Relaxed structures from a DFT study of these cases, among others:
- the reaction HCl(g) → HCl(surface, split or whole) on hydroxylated β-Ga2O3(010), with 5.8 terminal OH and 5.8 bridging OH per nm², after adsorbing 0.7 HCl per nm²
- the removal of one surface atom as H2O(g) on hydroxylated β-Ga2O3(010), with 5.8 terminal OH and 5.8 bridging OH per nm², after adsorbing 0.7 HCl per nm²
- the reaction HCl(g) → HCl(surface, split or whole) on hydroxylated β-Ga2O3(010), with 5.8 terminal OH and 5.8 bridging OH per nm², after adsorbing 1.5 HCl per nm²
- the removal of one surface atom as H2O(g) on hydroxylated β-Ga2O3(010), with 5.8 terminal OH and 5.8 bridging OH per nm², after adsorbing 1.5 HCl per nm²
- the reaction HCl(g) → HCl(surface, split or whole) on hydroxylated β-Ga2O3(010), with 5.8 terminal OH and 5.8 bridging OH per nm², after adsorbing 2.9 HCl per nm²
- the removal of one surface atom as GaCl3(g) on hydroxylated β-Ga2O3(010), with 5.8 terminal OH and 5.8 bridging OH per nm², after adsorbing 2.9 HCl per nm²
- the removal of one surface atom as H2O(g) on hydroxylated β-Ga2O3(010), with 5.8 terminal OH and 5.8 bridging OH per nm², after adsorbing 2.9 HCl per nm²
- the reaction HCl(g) → HCl(surface, split or whole) on hydroxylated β-Ga2O3(010), with 5.8 terminal OH and 5.8 bridging OH per nm², after adsorbing 4.4 HCl per nm²

They can include metastable forms and reference structures, such as a clean host or a free molecule. Learned potentials proposed many of the starting structures, and made any amorphous part.

The starting surface (Ga48H32O88), relaxed in r2SCAN+rVV10 with the first 64 atoms held:
168
Lattice="11.595 0 0 -2.9132 11.8541 0 0 0 31" pbc="T T F"
H 0.086 2.013 2
H 5.876 2.017 2.003
H 3.481 5.823 2.08
H 9.279 5.826 2.08
H 0.776 6.104 2.14
H 6.575 6.106 2.142
H 3.143 9.469 2.338
H 8.938 9.467 2.337
O 2.661 6.245 2.365
O 8.458 6.245 2.366
O -0.102 5.953 2.536
O 5.697 5.956 2.537
O 2.764 10.25 2.752
O 8.56 10.249 2.75
O -0.211 1.915 2.909
O 5.583 1.913 2.912
H -0.789 7.461 3.334
H 5.008 7.463 3.335
H 4.661 0.448 3.402
H 10.461 0.448 3.402
H -1.98 11.414 3.382
H 3.818 11.414 3.382
H 4.384 3.201 3.571
H 10.173 3.206 3.567
Ga 0.117 4.928 4.009
Ga 5.914 4.929 4.009
Ga 2.827 6.977 3.999
Ga 8.624 6.977 4
O 1.466 0.061 4.066
O 7.263 0.061 4.067
O -1.32 7.886 4.054
O 4.477 7.888 4.054
O 1.3 11.826 4.138
O 7.098 11.827 4.137
O 1.547 3.789 4.156
O 7.344 3.789 4.156
O 4.306 3.982 4.152
O 10.102 3.982 4.155
O 1.374 8.075 4.207
O 7.172 8.075 4.207
Ga 1.709 9.922 4.244
Ga 7.506 9.922 4.243
Ga 1.116 1.959 4.26
Ga 6.912 1.959 4.261
Ga 2.921 4.041 5.534
Ga 8.717 4.042 5.535
Ga 4.236 1.048 5.644
Ga 10.034 1.049 5.644
O 2.686 2.036 5.598
O 8.483 2.036 5.598
O 0.06 5.902 5.586
O 5.857 5.903 5.587
O 2.857 5.961 5.554
O 8.654 5.961 5.554
Ga -0.029 7.827 5.558
Ga 5.768 7.827 5.558
O 0.17 9.835 5.603
O 5.967 9.835 5.604
Ga -1.381 10.825 5.586
Ga 4.416 10.825 5.587
O 2.834 9.941 5.747
O 8.632 9.941 5.747
O 0.026 1.931 5.768
O 5.823 1.93 5.769
O 4.15 3.976 7.048
O 9.947 3.977 7.048
O -1.294 7.881 7.041
O 4.504 7.882 7.041
O 1.543 3.848 7.133
O 7.34 3.848 7.132
Ga -0.036 4.837 7.068
Ga 5.762 4.837 7.068
Ga 2.897 7.002 7.073
Ga 8.694 7.002 7.074
O 1.329 8.013 7.138
O 7.127 8.013 7.139
O 4.275 0.048 7.189
O 10.074 0.048 7.188
Ga 1.33 1.868 7.22
Ga 7.128 1.868 7.22
Ga 1.549 9.992 7.213
Ga 7.347 9.993 7.213
O -1.402 11.814 7.157
O 4.396 11.813 7.158
Ga 2.984 4.042 8.562
Ga 8.781 4.042 8.563
O 0.048 5.902 8.568
O 5.846 5.902 8.568
O 2.815 5.96 8.593
O 8.612 5.959 8.593
Ga -0.127 7.818 8.565
Ga 5.671 7.819 8.565
O 0.091 9.8 8.649
O 5.888 9.801 8.65
Ga 4.354 1.065 8.732
Ga 10.151 1.064 8.733
O 0.173 1.923 8.743
O 5.971 1.924 8.743
O 2.776 2.059 8.66
O 8.573 2.058 8.66
O 2.706 9.939 8.746
O 8.504 9.94 8.746
Ga -1.478 10.813 8.714
Ga 4.319 10.812 8.714
O 4.292 4.007 10.002
O 10.09 4.006 10.002
O -1.414 7.844 10.021
O 4.383 7.845 10.022
Ga 0.083 4.892 10.086
Ga 5.88 4.892 10.086
Ga 2.799 6.957 10.139
Ga 8.596 6.956 10.139
O 1.64 3.912 10.169
O 7.437 3.911 10.168
O 1.243 7.942 10.161
O 7.041 7.942 10.161
Ga 1.441 9.958 10.232
Ga 7.239 9.958 10.232
O 4.263 0.032 10.253
O 10.062 0.032 10.253
Ga 1.41 1.896 10.26
Ga 7.207 1.895 10.259
O -1.438 11.827 10.265
O 4.359 11.826 10.266
Ga 3.212 3.994 11.517
Ga 9.01 3.993 11.517
Ga -0.297 7.848 11.531
Ga 5.5 7.848 11.531
O 0.019 1.968 11.642
O 5.817 1.968 11.641
O 2.78 2.165 11.636
O 8.578 2.165 11.636
O 0.109 5.95 11.61
O 5.906 5.95 11.609
O 0.04 9.694 11.584
O 5.838 9.694 11.586
O 2.859 5.888 11.679
O 8.655 5.887 11.679
O 2.736 9.886 11.739
O 8.534 9.887 11.74
Ga 4.208 1.023 11.82
Ga 10.005 1.023 11.82
Ga -1.409 10.797 11.809
Ga 4.388 10.795 11.809
H -0.038 2.745 12.227
H 5.758 2.745 12.226
H -0.346 5.463 12.337
H 5.452 5.463 12.337
H 3.391 6.396 12.361
H 9.188 6.394 12.361
H 2.202 10.302 12.459
H 8 10.303 12.46
O 4.535 4.043 12.87
O 10.332 4.043 12.87
O -1.349 7.516 13.024
O 4.449 7.515 13.025
O 1.518 11.845 13.284
O 7.316 11.845 13.284
H -1.731 8.296 13.436
H 4.073 8.294 13.443
O -1.245 11.532 13.441
O 4.551 11.53 13.441
H 0.843 0.088 13.729
H 6.638 0.085 13.729
H 0.643 11.689 13.683
H 6.441 11.689 13.683
H 4.233 4.021 13.782
H 10.03 4.025 13.782

The surface at one coverage (ClGa48H33O88), relaxed in r2SCAN+rVV10 with the first 64 atoms held:
170
Lattice="11.595 0 0 -2.9132 11.8541 0 0 0 31" pbc="T T F"
H 0.086 2.013 2
H 5.876 2.017 2.003
H 3.481 5.823 2.08
H 9.279 5.826 2.08
H 0.776 6.104 2.14
H 6.575 6.106 2.142
H 3.143 9.469 2.338
H 8.938 9.467 2.337
O 2.661 6.245 2.365
O 8.458 6.245 2.366
O -0.102 5.953 2.536
O 5.697 5.956 2.537
O 2.764 10.25 2.752
O 8.56 10.249 2.75
O -0.211 1.915 2.909
O 5.583 1.913 2.912
H -0.789 7.461 3.334
H 5.008 7.463 3.335
H 4.661 0.448 3.402
H 10.461 0.448 3.402
H -1.98 11.414 3.382
H 3.818 11.414 3.382
H 4.384 3.201 3.571
H 10.173 3.206 3.567
Ga 0.117 4.928 4.009
Ga 5.914 4.929 4.009
Ga 2.827 6.977 3.999
Ga 8.624 6.977 4
O 1.466 0.061 4.066
O 7.263 0.061 4.067
O -1.32 7.886 4.054
O 4.477 7.888 4.054
O 1.3 11.826 4.138
O 7.098 11.827 4.137
O 1.547 3.789 4.156
O 7.344 3.789 4.156
O 4.306 3.982 4.152
O 10.102 3.982 4.155
O 1.374 8.075 4.207
O 7.172 8.075 4.207
Ga 1.709 9.922 4.244
Ga 7.506 9.922 4.243
Ga 1.116 1.959 4.26
Ga 6.912 1.959 4.261
Ga 2.921 4.041 5.534
Ga 8.717 4.042 5.535
Ga 4.236 1.048 5.644
Ga 10.034 1.049 5.644
O 2.686 2.036 5.598
O 8.483 2.036 5.598
O 0.06 5.902 5.586
O 5.857 5.903 5.587
O 2.857 5.961 5.554
O 8.654 5.961 5.554
Ga -0.029 7.827 5.558
Ga 5.768 7.827 5.558
O 0.17 9.835 5.603
O 5.967 9.835 5.604
Ga -1.381 10.825 5.586
Ga 4.416 10.825 5.587
O 2.834 9.941 5.747
O 8.632 9.941 5.747
O 0.026 1.931 5.768
O 5.823 1.93 5.769
O -1.292 7.876 7.042
O 4.509 7.882 7.041
O 1.543 3.857 7.132
O 7.341 3.854 7.134
O 4.142 3.987 7.064
O 9.947 3.983 7.06
Ga -0.033 4.843 7.077
Ga 5.758 4.84 7.075
Ga 2.902 7.003 7.071
Ga 8.695 6.998 7.072
O 1.326 8.003 7.134
O 7.127 8.007 7.135
O -1.403 11.822 7.146
O 4.277 0.044 7.184
O 10.075 0.051 7.189
Ga 1.329 1.882 7.215
Ga 7.127 1.874 7.218
Ga 1.549 9.987 7.208
Ga 7.343 9.992 7.207
O 4.393 11.816 7.155
O 2.774 2.062 8.64
Ga 8.779 4.042 8.576
Ga 2.981 4.059 8.598
O 0.029 5.89 8.598
O 5.839 5.894 8.584
O 2.808 5.979 8.596
O 8.618 5.958 8.595
Ga -0.12 7.809 8.562
Ga 5.679 7.816 8.566
O 0.1 9.79 8.639
O 5.896 9.808 8.636
Ga 4.353 1.071 8.72
Ga 10.148 1.067 8.732
O 0.163 1.946 8.745
O 5.965 1.939 8.739
O 8.57 2.065 8.654
O 2.714 9.911 8.731
O 8.508 9.932 8.732
Ga -1.472 10.795 8.68
Ga 4.317 10.799 8.7
O -1.405 7.863 10.017
O 4.397 7.876 10.016
O 4.232 4.029 10.068
O 10.059 3.996 10.071
Ga 0.059 4.866 10.114
Ga 5.828 4.885 10.111
Ga 2.819 6.98 10.136
Ga 8.599 6.985 10.118
O 7.045 7.96 10.142
O 4.295 0.016 10.223
Ga 1.443 1.897 10.216
Ga 7.207 1.878 10.25
O 1.62 3.912 10.16
O 7.404 3.909 10.193
O 1.239 7.947 10.178
Ga 1.457 9.959 10.221
Ga 7.241 9.973 10.216
O -1.414 11.818 10.21
O 4.363 11.814 10.246
O 10.09 0.046 10.259
Ga 8.895 3.995 11.542
Ga -0.288 7.882 11.52
Ga 5.516 7.863 11.53
O 2.821 2.109 11.567
O 8.611 2.133 11.581
Ga 3.132 3.992 11.647
O 8.659 5.918 11.641
O 5.92 5.975 11.609
O 0.047 9.728 11.6
O 5.859 9.709 11.576
O 5.857 1.942 11.66
O 0.089 5.936 11.664
O 2.892 5.966 11.683
O 2.751 9.889 11.726
O 8.547 9.875 11.73
Ga 4.248 1.006 11.788
Ga 10.064 1.058 11.831
O 0.154 1.93 11.761
Ga -1.417 10.81 11.754
Ga 4.405 10.803 11.799
H 5.717 2.763 12.185
H 5.475 5.478 12.338
H -0.535 5.602 12.341
H 0.702 1.427 12.416
H 9.119 6.414 12.37
H 3.423 6.484 12.358
H 7.995 10.3 12.431
H 2.218 10.283 12.456
O 4.627 4.02 12.827
H 0.986 3.442 12.989
H 1.282 4.96 12.97
O -1.324 7.545 13.017
O 4.492 7.559 13.044
O 1.696 4.095 13.13
O -1.44 11.85 13.252
O 1.506 11.827 13.263
O 7.331 11.82 13.267
O 4.584 11.519 13.436
Cl 9.948 4.051 13.533
H -1.681 8.314 13.468
H 4.157 8.345 13.485
H 6.714 0.155 13.712
H -2.276 11.724 13.728
H 0.644 11.722 13.692
H 6.448 11.69 13.661
H 4.392 3.986 13.758

The surface at one coverage (Cl2Ga48H34O88), relaxed in r2SCAN+rVV10 with the first 64 atoms held:
172
Lattice="11.595 0 0 -2.9132 11.8541 0 0 0 31" pbc="T T F"
H 0.086 2.013 2
H 5.876 2.017 2.003
H 3.481 5.823 2.08
H 9.279 5.826 2.08
H 0.776 6.104 2.14
H 6.575 6.106 2.142
H 3.143 9.469 2.338
H 8.938 9.467 2.337
O 2.661 6.245 2.365
O 8.458 6.245 2.366
O -0.102 5.953 2.536
O 5.697 5.956 2.537
O 2.764 10.25 2.752
O 8.56 10.249 2.75
O -0.211 1.915 2.909
O 5.583 1.913 2.912
H -0.789 7.461 3.334
H 5.008 7.463 3.335
H 4.661 0.448 3.402
H 10.461 0.448 3.402
H -1.98 11.414 3.382
H 3.818 11.414 3.382
H 4.384 3.201 3.571
H 10.173 3.206 3.567
Ga 0.117 4.928 4.009
Ga 5.914 4.929 4.009
Ga 2.827 6.977 3.999
Ga 8.624 6.977 4
O 1.466 0.061 4.066
O 7.263 0.061 4.067
O -1.32 7.886 4.054
O 4.477 7.888 4.054
O 1.3 11.826 4.138
O 7.098 11.827 4.137
O 1.547 3.789 4.156
O 7.344 3.789 4.156
O 4.306 3.982 4.152
O 10.102 3.982 4.155
O 1.374 8.075 4.207
O 7.172 8.075 4.207
Ga 1.709 9.922 4.244
Ga 7.506 9.922 4.243
Ga 1.116 1.959 4.26
Ga 6.912 1.959 4.261
Ga 2.921 4.041 5.534
Ga 8.717 4.042 5.535
Ga 4.236 1.048 5.644
Ga 10.034 1.049 5.644
O 2.686 2.036 5.598
O 8.483 2.036 5.598
O 0.06 5.902 5.586
O 5.857 5.903 5.587
O 2.857 5.961 5.554
O 8.654 5.961 5.554
Ga -0.029 7.827 5.558
Ga 5.768 7.827 5.558
O 0.17 9.835 5.603
O 5.967 9.835 5.604
Ga -1.381 10.825 5.586
Ga 4.416 10.825 5.587
O 2.834 9.941 5.747
O 8.632 9.941 5.747
O 0.026 1.931 5.768
O 5.823 1.93 5.769
O 1.542 3.86 7.129
O 7.337 3.855 7.135
O 4.151 3.977 7.064
O 9.933 3.985 7.068
Ga -0.046 4.843 7.077
Ga 5.762 4.845 7.081
Ga 2.898 7.008 7.062
Ga 8.715 7.005 7.074
O -1.275 7.882 7.065
O 4.514 7.875 7.053
O 1.331 8.007 7.132
O 7.131 7.996 7.138
O -1.409 11.827 7.145
O 4.27 0.046 7.182
O 10.076 0.041 7.184
Ga 1.326 1.883 7.213
Ga 7.123 1.877 7.216
Ga 1.545 9.982 7.205
Ga 7.346 9.982 7.205
O 4.399 11.819 7.151
O 2.762 2.074 8.649
O 8.557 2.051 8.643
Ga 2.97 4.052 8.571
Ga 8.76 4.059 8.599
O 0.044 5.888 8.585
O 5.835 5.884 8.607
O 2.847 5.965 8.582
O 8.624 5.984 8.603
Ga -0.107 7.816 8.621
Ga 5.699 7.801 8.568
O 0.105 9.822 8.633
O 5.911 9.78 8.636
Ga 4.337 1.072 8.708
Ga 10.139 1.071 8.717
O 5.947 1.944 8.746
O 0.143 1.96 8.723
O 2.715 9.941 8.718
O 8.527 9.898 8.72
Ga -1.474 10.799 8.678
Ga 4.336 10.79 8.69
O 4.213 4.016 10.105
O 9.992 4.01 10.076
Ga -0.021 4.899 10.116
Ga 5.823 4.87 10.131
Ga 2.842 7.015 10.089
Ga 8.708 6.979 10.144
O -1.297 7.84 10.13
O 4.468 7.834 10.068
O 1.281 7.963 10.105
O 10.129 0.01 10.221
Ga 1.356 1.903 10.233
Ga 7.229 1.874 10.214
O 1.55 3.901 10.18
O 7.378 3.902 10.158
O 7.109 7.939 10.217
Ga 1.459 9.982 10.213
Ga 7.284 9.957 10.215
O -1.457 11.849 10.205
O 4.362 11.798 10.231
O 4.3 0.072 10.26
Ga 2.999 4.036 11.544
O 5.897 9.764 11.544
O 2.748 2.147 11.575
O 8.594 2.094 11.553
Ga 8.863 3.976 11.646
O 2.847 5.955 11.612
Ga 5.62 7.892 11.551
O 0.098 9.782 11.551
O 2.812 9.803 11.612
Ga 4.264 1.177 11.732
O 0.038 1.9 11.722
O 0.032 5.889 11.661
O 5.806 5.917 11.701
O 8.63 5.933 11.68
Ga -0.067 7.867 11.724
O 8.613 9.912 11.707
Ga -1.362 10.813 11.718
Ga 10 0.968 11.794
O 5.954 1.933 11.796
Ga 4.391 10.759 11.782
H -0.154 2.739 12.203
H 8.819 9.068 12.175
H 5.062 5.672 12.287
H 2.329 6.468 12.305
H 2.486 9.143 12.28
H 6.447 1.32 12.434
H -0.431 5.362 12.36
H 9.135 6.452 12.358
H 6.73 3.347 12.917
O 10.331 3.972 12.87
H 6.915 4.883 12.931
O 1.514 7.808 12.851
O -1.615 7.861 12.874
O 7.388 4.046 13.098
O 4.082 11.842 13.215
H 7.196 11.056 13.306
O 9.805 0.115 13.369
O 4.108 0.35 13.407
H 1.249 0.616 13.411
O -1.158 11.649 13.352
H 3.058 0.024 13.51
H 7.864 0.153 13.629
Cl 3.963 4.039 13.567
Cl 4.888 7.921 13.644
H 1.896 11.582 13.649
H 10.061 3.845 13.784
H 1.39 7.801 13.803
H -1.443 8.019 13.806

The surface at one coverage (Cl4Ga48H36O88), relaxed in r2SCAN+rVV10 with the first 64 atoms held:
176
Lattice="11.595 0 0 -2.9132 11.8541 0 0 0 31" pbc="T T F"
H 0.086 2.013 2
H 5.876 2.017 2.003
H 3.481 5.823 2.08
H 9.279 5.826 2.08
H 0.776 6.104 2.14
H 6.575 6.106 2.142
H 3.143 9.469 2.338
H 8.938 9.467 2.337
O 2.661 6.245 2.365
O 8.458 6.245 2.366
O -0.102 5.953 2.536
O 5.697 5.956 2.537
O 2.764 10.25 2.752
O 8.56 10.249 2.75
O -0.211 1.915 2.909
O 5.583 1.913 2.912
H -0.789 7.461 3.334
H 5.008 7.463 3.335
H 4.661 0.448 3.402
H 10.461 0.448 3.402
H -1.98 11.414 3.382
H 3.818 11.414 3.382
H 4.384 3.201 3.571
H 10.173 3.206 3.567
Ga 0.117 4.928 4.009
Ga 5.914 4.929 4.009
Ga 2.827 6.977 3.999
Ga 8.624 6.977 4
O 1.466 0.061 4.066
O 7.263 0.061 4.067
O -1.32 7.886 4.054
O 4.477 7.888 4.054
O 1.3 11.826 4.138
O 7.098 11.827 4.137
O 1.547 3.789 4.156
O 7.344 3.789 4.156
O 4.306 3.982 4.152
O 10.102 3.982 4.155
O 1.374 8.075 4.207
O 7.172 8.075 4.207
Ga 1.709 9.922 4.244
Ga 7.506 9.922 4.243
Ga 1.116 1.959 4.26
Ga 6.912 1.959 4.261
Ga 2.921 4.041 5.534
Ga 8.717 4.042 5.535
Ga 4.236 1.048 5.644
Ga 10.034 1.049 5.644
O 2.686 2.036 5.598
O 8.483 2.036 5.598
O 0.06 5.902 5.586
O 5.857 5.903 5.587
O 2.857 5.961 5.554
O 8.654 5.961 5.554
Ga -0.029 7.827 5.558
Ga 5.768 7.827 5.558
O 0.17 9.835 5.603
O 5.967 9.835 5.604
Ga -1.381 10.825 5.586
Ga 4.416 10.825 5.587
O 2.834 9.941 5.747
O 8.632 9.941 5.747
O 0.026 1.931 5.768
O 5.823 1.93 5.769
O 1.538 3.863 7.134
O 7.342 3.863 7.125
O 4.135 3.982 7.071
O 9.934 3.995 7.087
Ga 5.755 4.835 7.071
Ga -0.044 4.853 7.093
Ga 2.917 7.01 7.065
Ga 8.702 6.998 7.075
O -1.28 7.871 7.063
O 4.522 7.89 7.057
O 1.329 7.994 7.138
O 7.135 8.006 7.136
O -1.4 11.822 7.15
O 4.4 11.822 7.143
O 4.269 0.039 7.183
O 10.078 0.043 7.18
Ga 1.328 1.885 7.208
Ga 7.133 1.885 7.196
Ga 1.542 9.98 7.2
Ga 7.354 9.984 7.208
O 2.765 2.058 8.64
O 8.566 2.063 8.628
Ga 2.955 4.063 8.598
Ga 8.76 4.066 8.625
O 0.009 5.871 8.634
O 5.821 5.887 8.579
O 2.819 5.982 8.587
O 8.618 5.988 8.612
Ga -0.099 7.793 8.585
Ga 5.711 7.807 8.593
O 0.112 9.786 8.639
O 5.92 9.804 8.633
Ga 4.344 1.069 8.714
Ga 10.149 1.078 8.705
O 5.947 1.945 8.698
O 0.16 1.953 8.728
O 2.724 9.912 8.706
O 8.533 9.935 8.735
Ga -1.452 10.8 8.688
Ga 4.335 10.773 8.662
O 7.348 3.911 10.129
O 4.167 4.021 10.109
Ga 5.767 4.865 10.097
Ga 2.89 6.979 10.119
Ga 8.646 6.988 10.143
O 4.491 7.842 10.08
O -1.346 7.855 10.103
O 4.335 0.044 10.248
O 10.12 0.066 10.235
Ga 1.436 1.884 10.207
Ga 7.214 1.865 10.155
O 1.565 3.914 10.168
O 9.915 4.042 10.183
Ga -0.044 4.817 10.155
O 1.316 7.963 10.182
O 7.115 7.999 10.152
Ga 1.496 9.983 10.208
Ga 7.271 9.998 10.21
O -1.41 11.813 10.237
O 4.373 11.805 10.191
O 2.801 2.113 11.548
O 8.53 2.061 11.539
Ga -0.145 7.896 11.55
O 0.112 9.761 11.537
O 5.889 1.949 11.576
O 0.082 1.991 11.616
Ga 2.986 4.003 11.644
O 0.012 5.965 11.63
O 5.862 5.962 11.586
Ga 5.641 7.894 11.639
O 5.906 9.787 11.573
O 2.837 9.893 11.644
Ga 8.613 3.959 11.71
O 2.879 5.94 11.655
Ga 4.433 10.826 11.737
Ga 4.275 1.088 11.782
Ga 10.048 1.122 11.765
O 8.676 5.997 11.752
O 8.544 9.992 11.808
Ga -1.367 10.781 11.768
H 9.519 6.148 12.222
H 2.997 9.076 12.169
H 6.305 2.379 12.344
H 6.359 5.476 12.288
H 3.374 6.451 12.348
H 0.347 2.56 12.359
H 0.413 5.57 12.43
H 8.036 10.576 12.443
O 4.163 7.876 12.844
O 7.004 4.062 12.927
H 7.714 7.067 12.875
H 7.707 8.598 12.964
O 4.441 3.833 13.074
H 5.446 3.966 13.082
O 7.127 7.824 13.093
O 10.302 0.066 13.24
O 4.159 0.348 13.436
O -1.113 11.517 13.446
Cl 9.922 3.84 13.577
Cl 1.597 4.103 13.577
Cl -1.028 7.876 13.597
H -0.105 11.73 13.579
H 1.988 11.633 13.673
H 6.541 11.691 13.651
H 7.418 4.046 13.799
H 4.403 7.996 13.767
Cl 4.356 11.658 13.769
H 1.251 0.369 13.958
H 4.058 3.923 13.954
H 11.219 1.115 14.478
H 0.692 2.24 14.651
O 0.506 1.309 14.847

The surface at one coverage (Cl6Ga48H38O88), relaxed in r2SCAN+rVV10 with the first 64 atoms held:
180
Lattice="11.595 0 0 -2.9132 11.8541 0 0 0 31" pbc="T T F"
H 0.086 2.013 2
H 5.876 2.017 2.003
H 3.481 5.823 2.08
H 9.279 5.826 2.08
H 0.776 6.104 2.14
H 6.575 6.106 2.142
H 3.143 9.469 2.338
H 8.938 9.467 2.337
O 2.661 6.245 2.365
O 8.458 6.245 2.366
O -0.102 5.953 2.536
O 5.697 5.956 2.537
O 2.764 10.25 2.752
O 8.56 10.249 2.75
O -0.211 1.915 2.909
O 5.583 1.913 2.912
H -0.789 7.461 3.334
H 5.008 7.463 3.335
H 4.661 0.448 3.402
H 10.461 0.448 3.402
H -1.98 11.414 3.382
H 3.818 11.414 3.382
H 4.384 3.201 3.571
H 10.173 3.206 3.567
Ga 0.117 4.928 4.009
Ga 5.914 4.929 4.009
Ga 2.827 6.977 3.999
Ga 8.624 6.977 4
O 1.466 0.061 4.066
O 7.263 0.061 4.067
O -1.32 7.886 4.054
O 4.477 7.888 4.054
O 1.3 11.826 4.138
O 7.098 11.827 4.137
O 1.547 3.789 4.156
O 7.344 3.789 4.156
O 4.306 3.982 4.152
O 10.102 3.982 4.155
O 1.374 8.075 4.207
O 7.172 8.075 4.207
Ga 1.709 9.922 4.244
Ga 7.506 9.922 4.243
Ga 1.116 1.959 4.26
Ga 6.912 1.959 4.261
Ga 2.921 4.041 5.534
Ga 8.717 4.042 5.535
Ga 4.236 1.048 5.644
Ga 10.034 1.049 5.644
O 2.686 2.036 5.598
O 8.483 2.036 5.598
O 0.06 5.902 5.586
O 5.857 5.903 5.587
O 2.857 5.961 5.554
O 8.654 5.961 5.554
Ga -0.029 7.827 5.558
Ga 5.768 7.827 5.558
O 0.17 9.835 5.603
O 5.967 9.835 5.604
Ga -1.381 10.825 5.586
Ga 4.416 10.825 5.587
O 2.834 9.941 5.747
O 8.632 9.941 5.747
O 0.026 1.931 5.768
O 5.823 1.93 5.769
O 1.536 3.865 7.135
O 7.333 3.865 7.135
O 4.133 3.985 7.081
O 9.931 3.985 7.081
Ga -0.049 4.848 7.086
Ga 5.748 4.848 7.086
Ga 2.909 7.002 7.069
Ga 8.706 7.003 7.07
O -1.277 7.875 7.064
O 4.521 7.875 7.064
O 1.331 7.996 7.133
O 7.129 7.997 7.133
O -1.401 11.829 7.142
O 4.397 11.829 7.142
O 4.274 0.042 7.18
O 10.072 0.043 7.179
Ga 1.324 1.89 7.213
Ga 7.121 1.89 7.214
Ga 1.546 9.979 7.194
Ga 7.343 9.98 7.194
O 2.754 2.064 8.645
O 8.552 2.064 8.645
Ga 2.95 4.064 8.613
Ga 8.748 4.064 8.613
O 0.024 5.872 8.618
O 5.821 5.873 8.618
O 2.841 5.985 8.6
O 8.638 5.985 8.601
Ga -0.099 7.796 8.599
Ga 5.699 7.796 8.599
O 0.116 9.798 8.617
O 5.913 9.798 8.617
Ga 4.336 1.083 8.702
Ga 10.133 1.084 8.701
O 0.149 1.944 8.733
O 5.946 1.944 8.733
O 2.734 9.918 8.707
O 8.532 9.918 8.707
Ga -1.457 10.794 8.665
Ga 4.34 10.794 8.666
O 4.145 4.018 10.141
O 9.942 4.018 10.141
Ga -0.035 4.837 10.137
Ga 5.762 4.837 10.137
Ga 2.895 7.008 10.123
Ga 8.693 7.009 10.123
O -1.314 7.886 10.118
O 4.484 7.886 10.118
O 1.315 7.961 10.135
O 7.112 7.961 10.134
O 4.291 0.051 10.218
O 10.089 0.051 10.218
Ga 1.412 1.873 10.218
Ga 7.21 1.873 10.218
O 1.541 3.881 10.167
O 7.339 3.881 10.168
Ga 1.471 9.991 10.166
Ga 7.268 9.991 10.165
O -1.426 11.805 10.213
O 4.372 11.805 10.213
O 0.112 9.761 11.51
O 5.91 9.761 11.509
O 2.772 2.077 11.594
O 8.57 2.077 11.594
O 2.833 5.921 11.62
O 8.631 5.922 11.621
O -0.017 5.964 11.63
O 5.78 5.965 11.631
Ga -0.055 7.891 11.608
Ga 5.742 7.891 11.607
O 0.089 1.924 11.667
O 5.886 1.924 11.667
Ga 2.929 3.977 11.671
Ga 8.727 3.977 11.671
O 2.775 9.912 11.669
O 8.573 9.911 11.668
Ga -1.384 10.749 11.716
Ga 4.413 10.75 11.717
Ga 4.258 1.051 11.774
Ga 10.055 1.051 11.774
H -0.613 5.614 12.327
H 5.184 5.615 12.327
H 2.261 6.26 12.337
H 8.058 6.26 12.337
H 2.241 10.131 12.458
H 8.04 10.125 12.458
H 0.479 1.995 12.566
H 6.276 1.995 12.566
H 0.598 4.176 13.082
H 6.395 4.177 13.082
O -1.426 8.039 13.119
O 4.371 8.038 13.119
O 1.569 4.102 13.186
O 7.367 4.102 13.186
H 3.39 7.957 13.179
H 9.187 7.956 13.179
O 1.396 11.836 13.266
O 7.192 11.837 13.267
Cl 4.38 4.075 13.476
Cl 10.177 4.076 13.476
O -1.052 11.32 13.452
O 4.747 11.32 13.452
H -0.035 11.49 13.536
H 5.764 11.491 13.535
Cl 1.394 7.788 13.56
Cl 7.191 7.789 13.56
H 1.658 3.38 13.849
H 7.454 3.38 13.849
H 1.393 0.253 13.926
H 7.191 0.252 13.926
H 4.787 0.45 13.982
H 10.583 0.451 13.982
H -1.036 7.902 13.992
H 4.761 7.904 13.992
Cl 0.675 1.673 14.766
Cl 6.473 1.673 14.766
